First-principles data

At the DFT-r2SCAN level, rhombohedral Sb (space group R-3m) (at 0.5 GPa) shows a direction-averaged ω_p of 2.488 eV, an in-plane Drude plasma frequency of 2.846 eV, a Drude plasma frequency for light polarized along c of 1.542 eV, an orientation-averaged ρλ product of 80.20 10⁻¹⁶ Ω m², a resistivity–mean free path product in the basal plane of 63.09 10⁻¹⁶ Ω m² and a bulk resistivity × MFP, c direction of 175.2 10⁻¹⁶ Ω m².